MgLa2HfO6 (space group R-3), on the lattice of MgLa2GeO6; DFT-PBEsol; hole mass (harmonic mean over directions): 1.030 m_e
delafossite ScCuO₂ (space group R3̄m), biaxially strained by +3% in the (0001) plane; DFT-HSE06 (remark: doubtful); hole mass (harmonic mean over directions): 3.244 m_e
PbZn₄S₂Te₃ (space group Cm); DFT-r2SCAN; hole mass (harmonic mean over directions): 0.966 m_e
Hg₃Bi₂S₂Cl₈ (space group C2/m), biaxially strained by +1.6% in the (100) plane; r2SCAN+D3(BJ) (remark: doubtful); hole mass (harmonic mean over directions): 1.516 m_e